Calculated properties

- V2B (Fddd): r2SCAN meta-GGA bare Drude plasma energy 3.22 eV, lowest bare plasma energy over all polarisations 1.87 eV, ħω of the lowest plasmon 22.80 eV, percentage of solar radiation absorbed by an opaque slab 41 %, visible transmittance T_vis at a film thickness of 10 nm 15 %, width of the hyperbolic frequency range 0.00 eV
- Ce4O4I3Br (P4mm): r2SCAN+rVV10 distance between the nearest cerium and oxygen atoms 2.36 Å, distance between the nearest cerium and bromine atoms 3.27 Å, distance between the nearest cerium and iodine atoms 3.44 Å
- TaWCr4 (F-43m): r2SCAN meta-GGA stiffness matrix element C11 344 GPa, stiffness matrix element C12 242 GPa, stiffness matrix element C44 101 GPa
- YPd5P (P4/mmm): r2SCAN meta-GGA ρ × λ (worst axis) 24.6 ×10⁻¹⁶ Ω m²
- Mo3Mn3Si2 (R32): r2SCAN meta-GGA volume 13.4 Å3/atom
- MoNiSi (P21/m): r2SCAN meta-GGA interband imaginary permittivity ε″ at 3 eV 15, interband imaginary permittivity ε″ at 5 eV 11
- Y2MgPtO6 (P21/c): r2SCAN meta-GGA per-atom electron population of the occupied Y(4d) states 1.2, Y 4d-band center vs. VBM (occupied states) -3.62 eV, per-atom electron population of the occupied Pt(5d) states 7.6, Pt 5d-band center vs. VBM (occupied states) -3.79 eV, per-atom electron population of the occupied O(2p) states 5.0, O 2p-band center vs. VBM (occupied states) -3.12 eV
- Hf2Pt3Zn2 (C2/m): r2SCAN meta-GGA Zn quadrupolar coupling constant C_Q (absolute value) 17.3 MHz, max. NQR freq. (Zn) 5.18 MHz